Gd4Ga2O9 [P21/c]; DFT-r2SCAN; shear modulus of elasticity: 61 GPa; modulus of elasticity: 155 GPa
Fe7InN2 [Fm-3m], (110) facet; DFT-r2SCAN; surface energy per unit area: 1.65 J m⁻²
CaMgGeO4 [Pnma]; r2SCAN+U; bulk modulus K: 105 GPa
LiSi3P3 [Pmc21]; DD-r2SCANH; computed bandgap energy: 1.72 eV
TiV4W [C2/m]; DFT-r2SCAN; volume: 14.7 Å³ per atom
MgZn3O4 [Cm], (010) facet; PET-MAD, on structures that it relaxed and DFT didn't (remark: on (010), next to Mg and O); dissociative adsorption barrier of gas-phase H2 (MLIP, on MLIP-relaxed structures): 0.18 eV; H2 dissociation barrier from the adsorbed state, with energies and relaxed structures from a machine-learned interatomic potential: 0.35 eV; MLIP transition-state energy for H2 dissociation on MLIP-relaxed structures: 0.18 eV; MLIP energy of adjacent coadsorbed H2 fragments (MLIP-relaxed structures): 0.15 eV
FeGa2O4 [Imma]; HSE06 (on a learned potential's structures, which DFT didn't relax again where its forces were small, with any size correction from that potential's own relaxations, and in HSE06's lattice); HSE06 migration barrier of interstitial Cu along the lowest-energy path: 0.48 eV
D019 WIr3; DFT-r2SCAN; E_f: -0.37 eV/atom